DFT results

Fe (space group I4/mmm, tetragonal) (uniaxial strain ε = +2.4% along [001]) was studied in MACE-MPA-0 (machine-learned potential), where its highest zone-center phonon frequency of the computed cell equals 115.2 cm^-1. Within PET-OMat-S (machine-learned potential), a two-dimensional (2D) nanosheet of NbS$_2$ is found to have a highest zone-center phonon frequency of the computed cell of 380.9 cm^-1. Within GFN1-xTB (tight binding), ordered InP$_{0.25}$As$_{0.75}$ (space group Pc, monoclinic) is found to have a highest zone-center phonon frequency of the computed cell of 329.3 cm^-1 and an energy difference ΔE with respect to the Pmm2 ordered configuration of 0.045 meV/atom. Within DFT-PBE, Sr$_2$ZrSnO$_6$ (space group P4/mcc, tetragonal) is found to have a highest zone-center phonon frequency of the computed cell of 763.6 cm^-1 and an energy difference ΔE with respect to the I4/m ordered configuration of 7.271 meV/atom. ordered Na$_{0.5}$Li$_{0.5}$Se (space group P3m1, trigonal) was studied in DFT-PBEsol, where its highest zone-center phonon frequency of the computed cell equals 259.1 cm^-1 and its energy difference ΔE with respect to the P63/mmc ordered configuration equals -2.659 meV/atom. Within MACE-MPA-0+D3(BJ) (machine-learned potential), MgMnTe$_2$ (space group P$\bar{4}$m2, tetragonal) (uniaxial strain ε = -1.2% along [001]) is found to have a highest zone-center phonon frequency of the computed cell of 252.5 cm^-1, an energy relative to the unstrained structure of 0.228 meV/atom and a uniaxial stress (tension positive) of -0.185 GPa. MnSe (space group R$\bar{3}$m, rhombohedral) (-1% equibiaxial strain in (11$\bar{2}$0)) was studied in SevenNet-0 (machine-learned potential), where its highest zone-center phonon frequency of the computed cell equals 194.6 cm^-1, its energy relative to the unstrained structure equals 1.689 meV/atom and its mean in-plane stress (negative in compression) equals -1.363 GPa. Within DFT-r2SCAN, rhombohedral Sb (space group R-3m) is found to have a highest zone-center phonon frequency of the computed cell of 160.0 cm^-1. rock-salt ZnO was studied in SevenNet-0 (machine-learned potential), where its highest zone-center phonon frequency of the computed cell equals 502.6 cm^-1. Within MACE-MPA-0 (machine-learned potential), CsRbSnI$_6$ (space group P4/nmm, tetragonal) is found to have a highest zone-center phonon frequency of the computed cell of 148.4 cm^-1. Within SevenNet-0 (machine-learned potential), rock-salt LaS (space group Fm$\bar{3}$m, cubic) is found to have a highest zone-center phonon frequency of the computed cell of 267.9 cm^-1. Sr2HfZrO6 (space group P4/mcc) was studied in DFT-PBEsol, where its highest zone-center phonon frequency of the computed cell equals 807.3 cm^-1 and its energy difference ΔE with respect to the I4/m ordered configuration equals 0.212 meV/atom. Within MACE-MPA-0 (machine-learned potential), perovskite KZnF3 (space group Pm-3m) is found to have a highest zone-center phonon frequency of the computed cell of 486.0 cm^-1. Within PET-OMAD-S+D3(BJ) (machine-learned potential), LiSbSe2 (space group Cm) is found to have a highest zone-center phonon frequency of the computed cell of 261.0 cm^-1. Within DFT-PBE, ZrSiO4 (space group F-43m) is found to have a highest zone-center phonon frequency of the computed cell of 1094 cm^-1. Sn (space group Pm$\bar{3}$m, cubic) was studied in MACE-MPA-0 (machine-learned potential), where its highest zone-center phonon frequency of the computed cell equals 102.3 cm^-1.